First-principles data

diamond cubic silicon, gallium–gold defect pair (Ga_Si–Au_Si), ground-state configuration in each charge state
functional: r2SCAN
relaxation volume in charge state +1 with the Fermi level at the valence band maximum: 6.2 Å³
relaxation volume in charge state +1 with the Fermi level at the conduction band minimum: 3.3 Å³
minimum dE_f/dε over defect orientations for biaxial tensile strain in the (001) plane, q = +1, EF at the VBM: -56 meV/%
max. slope of formation energy vs. (001) biaxial tensile strain across orientational variants of the defect, q = +1, EF = VBM: -29 meV/%
strain derivative of the defect formation energy for uniaxial stress along [110] (tensile strain positive), charge state +1, EF at the VBM, minimum over defect orientations: -54 meV/%
maximum strain derivative of the defect formation energy over orientations, uniaxial tension along [110], charge state +1, Fermi level at the VBM: 1 meV/%

zinc-blende gallium phosphide [F-43m], vacancy–magnesium defect pair (Vac_P–Mg_Ga), ground-state configuration in each charge state
functional: HSE06
remark: not checked against measurements
Ω_rel at q = 0: -6.4 Å³
minimum dE_f/dε over defect orientations for biaxial tensile strain in the (001) plane, charge state 0: 33 meV/%
max. slope of formation energy vs. (001) biaxial tensile strain across orientational variants of the defect, charge 0: 55 meV/%
strain sensitivity of the defect formation energy under [110] uniaxial tensile stress, signed minimum over orientations (q = 0): 1 meV/%
strain sensitivity of the defect formation energy under [110] uniaxial tensile stress, signed maximum over orientations (q = 0): 43 meV/%

alpha-quartz silica [P3221], lithium–zirconium defect pair (Li_i–Zr_Si), ground-state configuration in each charge state
functional: DD-r2SCAN
remark: not checked against measurements
Ω_rel at q = 0: 44.3 Å³

orthorhombic Ni2Si (dinickel silicide) [Pnma], Cl bound to the Ni vacancy, energetically most favorable Ni site, Cl adjacent to 8 Ni, one Si atom leaving its site to form the antisite Si_Ni
functional: r2SCAN
remark: rough, from a coarse k-mesh
V_rel: 8.7 Å³

cubic yttrium oxide, vacancy–gallium defect pair (Vac_Y–Ga_Y), in the lowest-energy configuration along its migration path
functional: HSE06
remark: a rival form or path lies close; not checked against measurements
relaxation volume in charge state -3 with the Fermi level at the valence band maximum: 7.9 Å³
relaxation volume in charge state -3 with the Fermi level at the conduction band minimum: -6.0 Å³

cubic scandium oxide, manganese interstitial (Mn_i), in the lowest-energy configuration along its migration path
functional: r2SCAN
remark: a rival form or path lies close; not checked against measurements
relaxation volume in charge state +3 with the Fermi level at the valence band maximum: 9.9 Å³
relaxation volume in charge state +3 with the Fermi level at the conduction band minimum: 13.9 Å³

BN [F-43m], S on N's site next to Si on B's site, in its lowest form at each charge
functional: HSE06
remark: the pair may not be bound; not checked against measurements
relaxation volume in charge state +1 with the Fermi level at the valence band maximum: 16.8 Å³
relaxation volume in charge state +1 with the Fermi level at the conduction band minimum: 17.3 Å³
linear strain dependence of the formation energy under in-plane biaxial tension on (001), defect charge +1, Fermi level pinned at the valence band edge: -661 meV/%
strain derivative of the defect formation energy for uniaxial stress along [110] (tensile strain positive), charge state +1, EF at the VBM, minimum over defect orientations: -363 meV/%
maximum strain derivative of the defect formation energy over orientations, uniaxial tension along [110], charge state +1, Fermi level at the VBM: -304 meV/%

ordered Hf0.5Zr0.5O2 [Pc], vacancy–strontium defect pair (Vac_O–Sr_Hf), atomically ordered alloy, global-minimum geometry for each charge state q
functional: HSE06
remark: not checked against measurements
relaxation volume in charge state -2 with the Fermi level at the valence band maximum: 11.1 Å³
relaxation volume in charge state -2 with the Fermi level at the conduction band minimum: 7.6 Å³
linear strain dependence of the formation energy under in-plane biaxial tension on (001), defect charge -2, Fermi level pinned at the valence band edge: -176 meV/%
formation energy change per unit tensile strain under [100] uniaxial stress, q = -2, EF at the valence band maximum: -13 meV/%

wurtzite ZnO [P63mc], interstitial Ni, in the lowest form on its migration path
functional: PBEsol
remark: a rival form or path lies close; not checked against measurements
relaxation volume in charge state +2 with the Fermi level at the valence band maximum: 12.1 Å³
relaxation volume in charge state +2 with the Fermi level at the conduction band minimum: 15.3 Å³

m-hafnium oxide, niobium–lutetium defect pair (Nb_Hf–Lu_Hf), ground-state configuration in each charge state
functional: DD-r2SCAN
remark: not checked against measurements
Ω_rel at q = 0: 1.2 Å³
slope of the defect formation energy versus biaxial strain in the (001) plane (tensile positive) for charge state 0: -17 meV/%
strain coefficient of the formation energy for uniaxial stress along [100], tension positive, charge state q = 0: -5 meV/%

wurtzite beryllium oxide, fluorine–fluorine defect pair (F_O–F_O), ground-state configuration in each charge state
functional: r2SCAN
remark: the pair may not be bound; not checked against measurements
relaxation volume in charge state +2 with the Fermi level at the valence band maximum: 5.3 Å³
relaxation volume in charge state +2 with the Fermi level at the conduction band minimum: 21.1 Å³
linear strain dependence of the formation energy under in-plane biaxial tension on (001), defect charge +2, Fermi level pinned at the valence band edge: -7 meV/%
strain derivative of the defect formation energy for uniaxial stress along [100] (tensile strain positive), charge state +2, EF at the VBM, minimum over defect orientations: -4 meV/%
maximum strain derivative of the defect formation energy over orientations, uniaxial tension along [100], charge state +2, Fermi level at the VBM: 0 meV/%

beta-silicon nitride, carbon–carbon defect pair (C_N–C_N), ground-state configuration in each charge state
functional: DD-r2SCAN
remark: not checked against measurements
Ω_rel at q = 0: 4.1 Å³
slope of the defect formation energy versus biaxial strain in the (001) plane (tensile positive) for charge state 0: -322 meV/%
strain coefficient of the formation energy for uniaxial stress along [100], tension positive, charge state q = 0: -93 meV/%

θ-Al2O3 [C2/m], Y on Al's site next to a vacancy of Al, in the lowest form on its migration path
functional: r2SCAN
remark: a rival form or path lies close; not checked against measurements
relaxation volume in charge state -3 with the Fermi level at the valence band maximum: 11.9 Å³
relaxation volume in charge state -3 with the Fermi level at the conduction band minimum: -9.7 Å³

tetragonal germanium dioxide, gallium–gallium defect pair (Ga_Ge–Ga_Ge), ground-state configuration in each charge state
functional: DD-r2SCAN
remark: not checked against measurements
relaxation volume in charge state -1 with the Fermi level at the valence band maximum: 6.6 Å³
relaxation volume in charge state -1 with the Fermi level at the conduction band minimum: -1.7 Å³

β-gallium oxide [C2/m], gallium–nitrogen defect pair (Ga_i–N_O), ground-state configuration in each charge state
functional: HSE06
remark: not checked against measurements
Ω_rel at q = 0: 21.9 Å³
slope of the defect formation energy versus biaxial strain in the (001) plane (tensile positive) for charge state 0: -278 meV/%
strain coefficient of the formation energy for uniaxial stress along [100], tension positive, charge state q = 0: -66 meV/%

Pt2Si [I4/mmm], interstitial O next to a vacancy of Si, in a hole beside the vacant site
functional: r2SCAN
defect relaxation volume (216-site supercell): 2.9 Å³
shortest defect–Si distance: 1.67 Å
offset of the O atom from the centre of the vacant lattice site: 2.30 Å
Bader charge of the O defect atom: -1.28 e

bixbyite indium oxide [Ia-3], vacancy–gallium defect pair (Vac_O–Ga_In), ground-state configuration in each charge state
functional: DD-r2SCAN
remark: not checked against measurements
relaxation volume in charge state +2 with the Fermi level at the valence band maximum: -4.9 Å³
relaxation volume in charge state +2 with the Fermi level at the conduction band minimum: 6.4 Å³
minimum dE_f/dε over defect orientations for biaxial tensile strain in the (001) plane, q = +2, EF at the VBM: 53 meV/%
max. slope of formation energy vs. (001) biaxial tensile strain across orientational variants of the defect, q = +2, EF = VBM: 59 meV/%
strain derivative of the defect formation energy for uniaxial stress along [110] (tensile strain positive), charge state +2, EF at the VBM, minimum over defect orientations: -6 meV/%
maximum strain derivative of the defect formation energy over orientations, uniaxial tension along [110], charge state +2, Fermi level at the VBM: 47 meV/%

wurtzite aluminum nitride, titanium–germanium defect pair (Ti_Al–Ge_Al), ground-state configuration in each charge state
functional: DD-r2SCAN
remark: not checked against measurements
relaxation volume in charge state +1 with the Fermi level at the valence band maximum: 5.2 Å³
relaxation volume in charge state +1 with the Fermi level at the conduction band minimum: 12.3 Å³
linear strain dependence of the formation energy under in-plane biaxial tension on (001), defect charge +1, Fermi level pinned at the valence band edge: -45 meV/%
strain derivative of the defect formation energy for uniaxial stress along [100] (tensile strain positive), charge state +1, EF at the VBM, minimum over defect orientations: -29 meV/%
maximum strain derivative of the defect formation energy over orientations, uniaxial tension along [100], charge state +1, Fermi level at the VBM: -10 meV/%

Ta [Im-3m], Ag on Ta's site next to a vacancy of Ta, in the lowest form on its migration path
functional: r2SCAN
remark: the same calculation in PBEsol missed its lab check
V_rel: -9.3 Å³

zircon-type hafnium silicate, aluminum–aluminum defect pair (Al_Si–Al_Si), ground-state configuration in each charge state
functional: DD-r2SCAN
remark: the pair may not be bound; not checked against measurements
relaxation volume in charge state -2 with the Fermi level at the valence band maximum: 10.6 Å³
relaxation volume in charge state -2 with the Fermi level at the conduction band minimum: 2.8 Å³
linear strain dependence of the formation energy under in-plane biaxial tension on (001), defect charge -2, Fermi level pinned at the valence band edge: -86 meV/%
strain derivative of the defect formation energy for uniaxial stress along [100] (tensile strain positive), charge state -2, EF at the VBM, minimum over defect orientations: -41 meV/%
maximum strain derivative of the defect formation energy over orientations, uniaxial tension along [100], charge state -2, Fermi level at the VBM: -40 meV/%

α-germanium, sulfur–carbon defect pair (S_Ge–C_Ge), ground-state configuration in each charge state
functional: HSE06
relaxation volume in charge state +1 with the Fermi level at the valence band maximum: -17.0 Å³
relaxation volume in charge state +1 with the Fermi level at the conduction band minimum: -8.9 Å³
linear strain dependence of the formation energy under in-plane biaxial tension on (001), defect charge +1, Fermi level pinned at the valence band edge: 100 meV/%
strain derivative of the defect formation energy for uniaxial stress along [110] (tensile strain positive), charge state +1, EF at the VBM, minimum over defect orientations: -16 meV/%
maximum strain derivative of the defect formation energy over orientations, uniaxial tension along [110], charge state +1, Fermi level at the VBM: 114 meV/%

wurtzite gallium nitride, phosphorus–iron defect pair (P_N–Fe_Ga), ground-state configuration in each charge state
functional: HSE06
remark: not checked against measurements
relaxation volume in charge state -1 with the Fermi level at the valence band maximum: 15.9 Å³
relaxation volume in charge state -1 with the Fermi level at the conduction band minimum: 9.8 Å³
linear strain dependence of the formation energy under in-plane biaxial tension on (001), defect charge -1, Fermi level pinned at the valence band edge: -299 meV/%
strain derivative of the defect formation energy for uniaxial stress along [100] (tensile strain positive), charge state -1, EF at the VBM, minimum over defect orientations: -109 meV/%
maximum strain derivative of the defect formation energy over orientations, uniaxial tension along [100], charge state -1, Fermi level at the VBM: -98 meV/%

zinc-blende gallium arsenide [F-43m], calcium interstitial (Ca_i), in the lowest-energy configuration along its migration path
functional: PBEsol
remark: the same calculation in r2SCAN missed its lab check
relaxation volume in charge state +2 with the Fermi level at the valence band maximum: 27.9 Å³
relaxation volume in charge state +2 with the Fermi level at the conduction band minimum: 62.2 Å³

cubic Co (cobalt) [Fm-3m], Br_i diffusion, ferromagnetic, on the way Br takes a site of Co and pushes that atom out, at the highest saddle for diffusion in three dimensions, Br next to 12 Co, host Co displaced off the lattice sites
functional: RPBE
remark: rough, from a coarse k-mesh
V_rel: 28.1 Å³

cubic NiSi2 (nickel disilicide) [Fm-3m], hydrogen interstitial (H_i), most stable position, H coordination: 8 Si + 6 Ni
functional: r2SCAN
remark: rough, from a coarse k-mesh
V_rel: -0.3 Å³

4H-silicon carbide, sulfur–boron defect pair (S_C–B_C), ground-state configuration in each charge state
functional: r2SCAN
remark: not checked against measurements
relaxation volume in charge state +1 with the Fermi level at the valence band maximum: 14.5 Å³
relaxation volume in charge state +1 with the Fermi level at the conduction band minimum: 14.9 Å³
linear strain dependence of the formation energy under in-plane biaxial tension on (001), defect charge +1, Fermi level pinned at the valence band edge: -420 meV/%
strain derivative of the defect formation energy for uniaxial stress along [100] (tensile strain positive), charge state +1, EF at the VBM, minimum over defect orientations: -169 meV/%
maximum strain derivative of the defect formation energy over orientations, uniaxial tension along [100], charge state +1, Fermi level at the VBM: -168 meV/%

trigonal Ni2Al3 [P-3m1], N at a vacancy of Ni near Ni on Al's site, replacing one 1a Al atom
functional: r2SCAN
defect relaxation volume (180-site supercell): -3.0 Å³
shortest defect–Al distance: 1.85 Å
Bader charge of the N defect atom: -2.19 e

zinc-blende ZnSe, vacancy–aluminum defect pair (Vac_Zn–Al_Zn), ground-state configuration in each charge state
functional: r2SCAN
remark: not checked against measurements
relaxation volume in charge state -1 with the Fermi level at the valence band maximum: -12.0 Å³
relaxation volume in charge state -1 with the Fermi level at the conduction band minimum: -22.5 Å³
minimum dE_f/dε over defect orientations for biaxial tensile strain in the (001) plane, q = -1, EF at the VBM: 35 meV/%
max. slope of formation energy vs. (001) biaxial tensile strain across orientational variants of the defect, q = -1, EF = VBM: 43 meV/%
strain derivative of the defect formation energy for uniaxial stress along [110] (tensile strain positive), charge state -1, EF at the VBM, minimum over defect orientations: 15 meV/%
maximum strain derivative of the defect formation energy over orientations, uniaxial tension along [110], charge state -1, Fermi level at the VBM: 22 meV/%

tetragonal RuO2 (ruthenium dioxide) [P42/mnm], Cl_i diffusion, kick-out ground state Cl_O, highest-energy saddle point along [001], nearest neighbours of Cl: 5 O, 3 Ru, O host atoms displaced from lattice positions
functional: r2SCAN
remark: run without spin, though r2SCAN would give the crystal moments; rough, from a coarse k-mesh
V_rel: 9.6 Å³

rhombohedral lanthanum aluminate, silicon–nitrogen defect pair (Si_Al–N_O), ground-state configuration in each charge state
functional: r2SCAN
remark: rough, as the host's stress is far from linear; not checked against measurements
relaxation volume in charge state +1 with the Fermi level at the valence band maximum: -2.3 Å³
relaxation volume in charge state +1 with the Fermi level at the conduction band minimum: -3.3 Å³

ZnTe [F-43m], Ti on Zn's site, in its lowest form at each charge
functional: r2SCAN
remark: not checked against measurements
Ω_rel at q = 0: 10.6 Å³
slope of the defect formation energy versus biaxial strain in the (001) plane (tensile positive) for charge state 0: -30 meV/%
strain coefficient of the formation energy for uniaxial stress along [110], tension positive, charge state q = 0: -15 meV/%

cubic boron arsenide [F-43m], chlorine interstitial (Cl_i), in the lowest-energy configuration along its migration path
functional: PBEsol
remark: not checked against measurements
relaxation volume in charge state -1 with the Fermi level at the valence band maximum: 22.2 Å³
relaxation volume in charge state -1 with the Fermi level at the conduction band minimum: 23.4 Å³